Calculated properties

formula & space group & theory & lowest Γ-point phonon frequency excluding acoustic modes (imaginary reported as negative) [1/cm] \\
\hline
LiOsF6 & P312 & PBEsol+U & 92.21 \\